Calculated properties

1. monoclinic CrSnF7 [P21, No. 4]: r²SCAN+U+rVV10 largest atomic moment 2.38 μB, magnetisation 0.00 T, lead of parallel spins over the best other order -4 meV per magnetic atom
2. tetragonal ordered Cd0.5Zn0.5SiAs2 [I-4, No. 82]: HSE06 calculated band gap 1.7 eV